Calculated properties

crystal & case & functional & remark & mean initial-state C 1s binding-energy shift (relative to the mean line inside the 4H-SiC) [eV] & lowest initial-state C 1s binding-energy shift (relative to the mean line inside the 4H-SiC) [eV] & highest initial-state C 1s binding-energy shift (relative to the mean line inside the 4H-SiC) [eV] \\
\hline
SiO2 on the polar faces of 4H-SiC & model's 3 C atoms bonded to three Si and one O in the 4H-SiC in a stack & PBEsol on HSE06 geometries & atoms' shifts narrowly missed their lab check; one small model of the interface & 1.40 & 1.34 & 1.43 \\